Simulation summary

DFT (r2SCAN) predicts that tantalum hemicarbide (Ta2C) (P6_3mc) has a crystal density of 14.96 g/cm3, an E_compound − E_competing phases of 43 meV per atom, an atomization energy per atom of 8.50 eV atom⁻¹ and a D(EF) of 0.25 per eV per atom. Experiment gives Ta2C (hexagonal) a density of 15 g/cm³ (theoretical) and a cohesive energy of 8.58 eV per atom (atomization energy from thermochemical data at 298 K). vdW-DF-cx predicts that Sb(SeO3)F3 (R-3m) has a crystal density of 3.87 g/cm3 and an E_compound − E_competing phases of -4 meV per atom. DFT (r2SCAN) gives KSc4GeS4 (R-3m) a crystal density of 3.40 g/cm3, an E_compound − E_competing phases of 27 meV per atom, an atomization energy per atom of 5.11 eV atom⁻¹ and a D(EF) of 0.31 per eV per atom. DFT (r2SCAN) predicts that tetragonal β-bismuth oxide has a crystal density of 8.88 g/cm3, an E_compound − E_competing phases of 10 meV per atom and an atomization energy per atom of 3.86 eV atom⁻¹. Experiment gives it a density of 9.17 g/cm³ (β, metastable phase). Experiment gives Bi2O3 (P21/c) a cohesive energy of 1735.6 kJ/mol (298 K, enthalpy of atomisation at 298.15 K). DFT (r2SCAN) gives Mn4MgN5 (I4/m) a crystal density of 5.68 g/cm3, an E_compound − E_competing phases of 12 meV per atom, an atomization energy per atom of 4.54 eV atom⁻¹ and a D(EF) of 0.14 per eV per atom. DFT (r2SCAN) predicts that Ir2Cs3H9 (R-3c) has a crystal density of 5.01 g/cm3, an E_compound − E_competing phases of 30 meV per atom and an atomization energy per atom of 3.03 eV atom⁻¹. DFT (r2SCAN) predicts that Ru3Ir (P63/mmc) has a crystal density of 15.06 g/cm3, an E_compound − E_competing phases of -10 meV per atom, an atomization energy per atom of 6.56 eV atom⁻¹ and a D(EF) of 0.74 per eV per atom. DFT (r2SCAN) predicts that AgMg8Cd7Te16 (Pm) has a crystal density of 4.74 g/cm3, an E_compound − E_competing phases of 25 meV per atom and an atomization energy per atom of 2.65 eV atom⁻¹. DFT (r2SCAN) gives Pt2BaO4 (P-1) (NSP calculation) a crystal density of 9.31 g/cm3 and an atomization energy per atom of 4.88 eV atom⁻¹. r2SCAN+rVV10 gives CrGeTeO8 (C222_1) a crystal density of 3.70 g/cm3, an E_compound − E_competing phases of 81 meV per atom and an atomization energy per atom of 4.44 eV atom⁻¹. DFT (r2SCAN) gives GaMn2MgSiTe6 (P31c) a crystal density of 5.41 g/cm3, an E_compound − E_competing phases of 79 meV per atom, an atomization energy per atom of 3.12 eV atom⁻¹ and a D(EF) of 0.19 per eV per atom. DFT (r2SCAN) gives Sn2CuCoY2 (P2_1/m) a crystal density of 7.03 g/cm3, an E_compound − E_competing phases of 50 meV per atom, an atomization energy per atom of 4.47 eV atom⁻¹ and a D(EF) of 0.35 per eV per atom. DFT (r2SCAN) predicts that RuZr5Sb3 (P6_3/mcm) has a crystal density of 7.97 g/cm3, an E_compound − E_competing phases of 81 meV per atom, an atomization energy per atom of 5.42 eV atom⁻¹ and a D(EF) of 0.94 per eV per atom. DFT (r2SCAN) predicts that AlBe6Fe7 (P4/mmm) (NSP calculation) has a crystal density of 6.15 g/cm3, an atomization energy per atom of 3.98 eV atom⁻¹ and a D(EF) of 1.552 per eV per atom. DFT (r2SCAN) gives NbHf2C3 (P-3m1) a crystal density of 11.18 g/cm3, an E_compound − E_competing phases of 0 meV per atom, an atomization energy per atom of 7.95 eV atom⁻¹ and a D(EF) of 0.25 per eV per atom. DFT (r2SCAN) gives MnHgTeO6 (P312) a crystal density of 7.18 g/cm3, an E_compound − E_competing phases of -36 meV per atom and an atomization energy per atom of 3.81 eV atom⁻¹.